Calculated properties

| Crystal | Symmetry | System | Functional | Resistivity at 300 K [μΩ cm] |
|---|---|---|---|---|
| Pt<sub>6</sub>NbTi | P4/mmm, #123 | - | DFT (PBEsol) | 46.4 |
| CuPd<sub>5</sub> | P-62m, #189 | - | r2SCAN meta-GGA | 37.9 |
| ZnAgAu<sub>2</sub> | P4/mmm, #123 | - | r2SCAN meta-GGA | 5.4 |
| YPt6B2 | P6/mmm | on the lattice of CaPt6B2 | r2SCAN meta-GGA | 8.3 |